Computed values

We ran r2SCAN on CGa2Ta4 in Pbam, No. 55 and found that its mass density is 13.21 g/cc, its decomposition energy (negative if stable) is 120 meV per atom, its cohesive energy is 6.83 eV atom⁻¹ and its DOS at EF is 0.37 per eV per atom.
We ran r²SCAN+U on Fe5Na3O9 in C2/c, No. 15 and found that its mass density is 3.81 g/cc and its decomposition energy (negative if stable) is 10 meV per atom.
We ran r²SCAN+rVV10 on Ba3In2 in C2/c, No. 15 and found that its mass density is 5.19 g/cc, its decomposition energy (negative if stable) is -5 meV per atom, its cohesive energy is 2.90 eV atom⁻¹ and its DOS at EF is 0.67 per eV per atom.
We ran r²SCAN+rVV10 on N4Ti3Y in Pm-3m, No. 221 and found that its mass density is 5.58 g/cc, its decomposition energy (negative if stable) is 253 meV per atom, its cohesive energy is 6.56 eV atom⁻¹ and its DOS at EF is 0.43 per eV per atom.